First-principles data

Task: estimate the GGA-PBEsol result for Re on the Fe site (ReFe) in Ba3RuFe2O9 (space group P-3m1) (1 in 4).
Answer: ΔE_sub -2.5 eV

Task: estimate the OFR2 result for Pt on the Ni site (PtNi) in ScTiNi2 (space group P4/mmm) (6.25% Pt).
Answer: average DOS within approximately ±0.4 eV of the Fermi level 0.896 states/eV per atom

Task: estimate the RS-DDH result for Ni substituting for Ag (site 2 of 2) in Ag3PSe4 (space group Pmn21) (1 in 12).
Answer: calculated max. energy gap near E_F 1.228 eV, calculated energy gap between occupied and unoccupied states 1.228 eV, total magnetization of the cell 1 μ_B and highest spin magnetic moment among all atomic sites 0.896 μ_B

Q: What does GGA-PBEsol give for ordered ScAs0.5Sb0.5 (space group P4/mmm)?
A: The average DOS within approximately ±0.2 eV of the Fermi level is 0.148 states/eV per atom, the isotropic shear modulus μ (Hill approximation) is 46.24 GPa, the Hill-averaged Young's modulus is 116.5 GPa, the C11 is 138.7 GPa, the C12 is 75.28 GPa and the C13 is 27.45 GPa.

Q: What does r2SCAN meta-GGA give for BaNiGa2 (001) (space group Cmcm) (3.5 Å film)?
A: The surface formation energy is 1.0 J/m^2.

Task: estimate the BLYP result for Lu on the Y site (LuY) (14-fold site) in Y6NiIn2 (space group P-62m) (1 in 18).
Answer: average DOS within approximately ±0.4 eV of the Fermi level 1.347 states/eV per atom

Task: estimate the PBEsol+DMFT result for MoCu5 (space group R32).
Answer: calculated E_gap 0.0 eV

Q: What does GGA-PBEsol give for SrMg4Ga2 (100) (space group Cmmm) (6.8 Å film)?
A: The workfunction is 3.6 eV.

Q: What does HSE06 hybrid DFT give for Zr on the Ta site (ZrTa) (next to 5 Al, 7 Cu, 3 Ta and 1 W) in Ta3WCu4Al4 (space group Cm) (11.1% Zr) (remark: doubtful: the average over energy may be far from the value at the Fermi level itself, and can even change the other way)?
A: The average DOS within approximately ±0.4 eV of the Fermi level is 0.297 states/eV per atom.

Task: estimate the GGA-PBEsol result for a thin (110)-oriented layer of PtHg (about 8 Å thick).
Answer: average DOS within approximately ±0.2 eV of the Fermi level 0.349 states/eV per atom

Task: estimate the HSE06 hybrid DFT result for a neutral Al vacancy (VAl) in Zn7Al (space group P-6m2) (48-atom cell, Zn-rich) (remark: doubtful: it includes the strain energy of another functional's geometry).
Answer: formation energy E_f 0.4 eV

Task: estimate the GGA-PBEsol result for a neutral native C interstitial (C_{i}) in Ge5C (space group P-3m1) (36-atom cell) (remark: doubtful).
Answer: total magnetization of the cell 0.341 μ_B and highest spin magnetic moment among all atomic sites 0.122 μ_B